Computed values

With HSE06+rVV10 on r2SCAN+rVV10 geometries, we obtain for one Ir atom on free-standing monolayer 1H-WS2 with a vacancy of one W and three of its S neighbours (cut from the upper face) (remark: the same calculation in r2SCAN+rVV10 missed its lab check) an Eb at the lowest-energy site, relative to the free atom (positive = bound) of 8.16 eV and a relative energy of the deepest site (zero: adatom on pristine sheet) of -5.47 eV.

With DFT-r2SCAN, we obtain for ordered Zn-for-Si substitution (1 per 16 Si sites) in Si [Fd-3m] (neutral Si15Zn supercell, space group F-43m, uniaxial tension along [111], all other stress components relaxed) an ε_trans along [1-10] at ε_axial = +1% of -0.2 %, an ε_trans along [1-10] at ε_axial = +2.5% of -0.7 %, an ε_trans along [1-10] at ε_axial = +5% of -1.3 %, an ε_trans along [1-10] at ε_axial = +7.5% of -1.8 %, an ε_trans along [1-10] at ε_axial = +10% of -2.2 % and an ε_trans along [1-10] at ε_axial = +12.5% of -2.4 %.

With DFT-r2SCAN, we obtain for interstitial O next to interstitial O in β-Ga2O3 [C2/m] (charge +2, at a 3-fold site of O, C1 symmetry, local vibrational mode: the highest of 2, shared by the defect's O and O) (remark: its lab check passed, but had no case like this) a harmonic wavenumber shift Δν̃ of the doubly ¹⁸O-labeled defect relative to the ¹⁶O/¹⁶O defect of -37.1 1/cm.

With r2SCAN+rVV10, we obtain for Hf(NEtMe)4 adsorbed on bare α-MoO3(010) (molecular adsorption, coverage 0.77 nm⁻²) (remark: the gap nearly closes, so it's sensitive to the cell and method) a net Bader charge of the adsorbate of 1.00 e, a vacuum level shift upon adsorption of -2.23 eV and an adsorbate spin magnetic moment from Hirshfeld partitioning (absolute value) of 0.96 μ_B.

With r2SCAN+rVV10, we obtain for an isolated slab with 3 metal-atom layers built from bulk ferroelectric Pca21 ZrO2 in the (111) orientation (polar axis [001], clean surfaces, cell relaxed in plane, unrelaxed areas, surfaces named by the polarization before relaxation) (remark: this method missed its lab check; the film left that phase as it relaxed, and what it became depends on the search) a cation layer 1–2 spacing change vs. bulk (layer 1 at the positive polar face) of 8.0 % and a cation layer 2–3 spacing change vs. bulk (layer 1 at the positive polar face) of 8.0 %.

Calculations on Hf on In's site with added H near the interface of amorphous Al2O3 on bixbyite In2O3(001) (3.7 Å into the bixbyite In2O3 from interface 1) with HISS (remark: one site in one model; not checked against measurements) yield a BE w.r.t. free H atom (EF at bixbyite In2O3 VB edge, positive = bound) of 5.12 eV, a H binding energy Eb (free-atom reference, positive if bound, EF at bixbyite In2O3 midgap) of 3.35 eV and an energy released on binding a free H atom with the Fermi level at the bottom of the conduction band of bixbyite In2O3 of 1.57 eV.

Calculations on the gas-phase dissociative electron attachment e⁻ + InH2(OiPr) → InH(OiPr) + H⁻ with PBE0-D3(BJ)//ωB97X-D3(BJ) (remark: not checked against measurements) yield a thermodynamic threshold (T = 0 K) of 2.20 eV.

Calculations on polar orthorhombic HfO2 (space group Pca2_1) with compensating V_O on 3.12% of O sites and Al on 12.5% of cation sites, the dopants filling adjacent cation planes normal to the b axis in turn (unstrained Hf28Al4O62 supercell) with DFT (LDA) (remark: not checked against measurements) yield an a of 5.162 Å, a cell parameter b of 4.921 Å and a c-axis lattice parameter of 4.989 Å.

Calculations on the reaction O2* → 2 O* on Co/Si-terminated CoSi(100) with harmonic transition-state theory on rev-vdW-DF2 (remark: this method missed its lab check on barriers; it probably has a faster way to split) yield a log10(kf/s⁻¹) at 200 °C of 12.1, a log10(kf/s⁻¹) at 300 °C of 12.3, a log10(kf/s⁻¹) at 400 °C of 12.4, a log10 kb (s⁻¹ per site, unit coverages) at 300 °C of -17.2 and a log10 of the reaction probability per gas-surface collision at 300 °C of 0.0.

With r2SCAN+rVV10, we obtain for the reaction MoCl5 → MoCl4* + Cl* at a full inhibitor layer of aniline (bound by aniline + OH* → C6H6N* + H2O; 3.6 per nm²) on wz-CoO(0001) with 5.7 bridging OH nm⁻², as a model of the native oxide on cobalt (1.40 nm² supercell) (remark: its electronic state is in doubt) a partial charge of the reacting Co atom at the transition state from Bader analysis of 1.22 e, a partial charge of the reacting O atom at the transition state from Bader analysis of -1.20 e, a partial charge of the reacting Mo atom at the transition state from Bader analysis of 1.98 e and a partial charge of the reacting Cl atom at the transition state from Bader analysis of -0.63 e.

Calculations on the gas-phase protolysis Ni(CH2CHCH2)Cp + CH3OH → Ni(CH3O)Cp + CH3CHCH2 with transition-state theory with Eckart tunneling on PW6B95-D3(BJ)//ωB97X-D3(BJ) (remark: the same calculation in ωB97M-V missed its lab check on rates; needs a change of spin, so may be far slower) yield a log10 of the high-pressure-limit rate constant (cm³ molecule⁻¹ s⁻¹) for the triplet pathway at 100 °C of -21.5, a log10 of the high-pressure-limit rate constant (cm³ molecule⁻¹ s⁻¹) for the triplet pathway at 200 °C of -19.8, a log10 of the high-pressure-limit rate constant (cm³ molecule⁻¹ s⁻¹) for the triplet pathway at 300 °C of -18.6 and a log10 of the high-pressure-limit rate constant (cm³ molecule⁻¹ s⁻¹) for the triplet pathway at 400 °C of -17.8.

Calculations on CHC overlayer on Mo(321) (surface cell area 1.11 nm²) with rev-vdW-DF2 (remark: a forced packing, past saturation) yield a Φ at 11.7 adsorbates per nm² of 3.98 eV and a Δq_Bader per adsorbate (mean, negative for electron gain) at 11.7 nm⁻² of -0.90 e.

Calculations on perovskite SrTiO3 with 1 W for Ti and 1 Sr vacancy in 4 formula units (lowest arrangement found, stress-free, space group P1, pseudocubic axes a ≤ b ≤ c) with DFT-PBEsol (remark: not checked against measurements; omits the quantum motion that keeps real SrTiO3 non-polar; includes local shifts around the defects) yield an average polar shift of Ti in the a direction of 0.019 Å, a b component of the average Ti polar displacement of 0.062 Å and an average Ti polar off-centering along c of 0.127 Å.

Calculations on Al(Me-amd)(CH3)2 adsorbed on Ru(0001) (Me-amd: N,N'-dimethylacetamidinate) with rev-vdW-DF2 (remark: a bond is so stretched that an adsorbate may be little more than its pieces; some starts fell apart, so it may be short-lived) yield a d_max(Al-N) within the adsorbate of 2.47 Å, a d_max(C-N) within the adsorbate of 1.47 Å and a carbon–carbon bond length in the adsorbate of 1.51 Å.

Calculations on *SiH2I2 → *SiH2I + *I over Cu(111) with harmonic transition-state theory on optB88-vdW//rev-vdW-DF2 (remark: the same calculation in rev-vdW-DF2 missed its lab check on barriers; an adsorbate has partly split; it probably has a faster way to split) yield a log10(kf/s⁻¹) at 200 °C of 12.1, a log10(kf/s⁻¹) at 300 °C of 12.2 and a log10(kf/s⁻¹) at 400 °C of 12.2.

With HSE06 ΔSCF on r2SCAN+rVV10 geometries, we obtain for a surface Al atom (bonded to 3 N and 2 F; 1.7 Å below the surface's top heavy atom; one of 3 alike) of AlN (0001) face with adsorbed fluorine (F/top-layer Al atomic ratio = 0.75) (remark: its lab check passed, but had no case like this; the slab has an unscreened polarization field; the slab's own field lowers the top's lines by roughly 0.55 eV against the substrate's) an Al 2p3/2 CLS relative to the substrate component of 1.33 eV.